formula; space group; system; functional; remark; result
ordered KMgP0.5Sb0.5; P4mm, #99; -; vdW-DF-C09; -; computed direct band gap 1.207 eV
L21 Cu2ZnAl; Fm-3m; -; HSE; -; atomic volume 13 A^3/atom
SrIrZn2; R3m, #160; -; SG4; -; formation energy -0.2 eV per atom
ordered In0.75Al0.25As0.25P0.75; Pmm2, #25; -; HSE; -; computed direct band gap 1.675 eV
BaLaZn2Sb2; P-3m1, #164; -; DFT-LDA; doubtful: it includes the strain energy of another functional's geometry; formation energy -0.7 eV per atom
Zn3Al; Imm2, #44; -; r²SCAN; -; atomic volume 15 A^3/atom
Ta2NbCN2; Ama2, #40; on the lattice of Ta2VCN2; GGA-PBEsol; -; electronic density of states near the Fermi level (within about 0.4 eV) 0.246 states/eV per atom
CaPtSiGe2; I4mm, #107; +1.2% biaxial strain in the (110) plane; GGA-PBEsol; -; "electronic density of states near the Fermi level (within about 0.2 eV) 0.321 states/eV per atom; strain energy E_s 2.119 meV/atom; avg. in-plane stress (+ = tension) 1.550 GPa"
Sn2Si3; Imm2; at 6 GPa; GGA-PBEsol; without LO-TO splitting; highest phonon wavenumber at q = 0 (without LO–TO splitting) 485 cm⁻¹
Nb2Zr4B3C; C2, #5; -; PET-OMAD-S (machine-learned potential); -; "Hill shear modulus 70.22 GPa; VRH Young's modulus 181.8 GPa; Poisson's ratio ν_H in the Hill approximation 0.294; isotropic aggregate V_P 6.122 km s⁻¹; transverse sound velocity v_t of the polycrystalline aggregate 3.305 km s⁻¹; Debye temperature from elastic constants 441.7 K"
CaAl2Te4; P4/nbm, #125; -1% biaxial strain in the (001) plane; r²SCAN; -; total (electronic + ionic) dielectric constant 12
Hg2MgSe2Te; Immm, #71; -; r²SCAN; -; computed band gap 0.0 eV
Hf2GaO; Cm, #8; -; r²SCAN; -; atomic volume 15 A^3/atom
CoCu2In; P4/mmm, #123; -; MACE-MPA-0 (machine-learned potential); without LO-TO splitting; highest phonon wavenumber at q = 0 (without LO–TO splitting) 209 cm⁻¹
ordered Ba2.5Sr0.5BPO3; P-6m2, #187; -; MS-PBEl; -; energy of mixing ΔE_mix (reference states: Sr3BPO3 and Ba3BPO3, both in space group P63/mmc) -0.362 meV/atom
PbZn3SSe3; Cm, #8; -; GLLB-SC; -; hole effective mass (harmonic mean over directions) 0.733 m_0